First-principles data

According to r2SCAN on HSE06 geometries, Be_B-Be_B in h-BN [P63/mmc, no. 194] (at the measured lattice, charge 0, spin 1, about C1 symmetry, nucleus: N with 1 B at 1.42 Å and 2 Be at 1.59 to 1.60 Å, with the most spin) (remark: in a test radical the isotropic part was over 25% off the all-electron value) has a ¹⁴N Fermi contact hyperfine constant of 19.8 MHz and a ¹⁴N dipolar HFCC A_dip (A∥ = A_iso + 2A_dip) of 16.9 MHz. According to DD-PBE0 on HSE06 geometries, Os on Ga's site in wurtzite GaN [P63mc] (charge +3, spin 1, about C3v symmetry, nucleus: N with 1 Os at 1.86 Å and 3 Ga at 2.07 to 2.09 Å, 1.86 Å from the atom with the most spin, mean of 3 alike) has a ¹⁴N Fermi contact hyperfine constant of 0.26 MHz, a ¹⁴N dipolar HFCC A_dip (A∥ = A_iso + 2A_dip) of -2.08 MHz, a quadrupolar coupling constant C_Q for nitrogen-14 of 1.08 MHz and a site spin magnetisation (Voronoi-cell integration) of 0.132 electrons.